First-principles data

formula, system, functional, remark, result
bare TiO2 anatase (101), "reaction SiH3(NiPr2) → SiH3* + NiPr2* (dissociative adsorption), in-plane supercell area of 1.16 nm²", RPBE//r2SCAN+rVV10, not checked against measurements, "adsorption energy before reaction (negative if bound) 0.38 eV; reaction energy (from the separated reactants to the product) 0.93 eV; reaction energy (from the separated reactants to the product, at the best site found) 0.82 eV"
"(010)-oriented β-Ga2O3 with a hydroxylated surface, 5.8 terminal and 5.8 bridge-bonded OH per nm²", "reaction O-H* + Ga(NEt2)3 → O-Ga(NEt2)2* + HNEt2 (first ligand exchange), A = 1.37 nm² per surface cell", HSE06-D3(BJ)//r2SCAN+rVV10, not checked against measurements, "adsorption energy before reaction (negative if bound) -1.79 eV; reaction energy (from the separated reactants to the separated products, at the best site found) -1.89 eV; reaction energy (from the separated reactants to the adsorbed products, before desorption) -1.64 eV"